DFT results

At the DFT (r2SCAN) level, Au diffusing interstitially in zinc-blende BN (F$\bar{4}$3m) (charge state +1) shows a 3D migration barrier of 3.71 eV. According to DFT (r2SCAN), diffusion of O-site C via O vacancies in monoclinic ZrO$_2$ (P2$_1$/c) (charge state 0) has a migration energy (E$_m$) parallel to [0 1 0] of 2.55 eV, an energy at the top of the highest solute-atom jump of 2.55 eV, a (1 0 0) in-plane migration barrier (upper bound) of 2.91 eV and an upper bound for the barrier height of long-range 3-D migration of 2.94 eV. According to r²SCAN+rVV10 on a learned potential's paths, migration of the Ag vacancy in AgAl$_3$As$_2$Te$_2$ (P$\bar{4}$m2) (ion charge: 1, path: the easiest) has an activation energy for migration of 0.39 eV. According to hybrid DFT (HSE06), Mo diffusing interstitially in corundum Al$_2$O$_3$ (R$\bar{3}$c) (charge state +2, unpaired electrons: 2) (remark: 1 of the search's elastic bands or relaxations gave no result, which could hide a lower path) has a migration energy (E$_m$) parallel to [0 0 1] of 3.44 eV.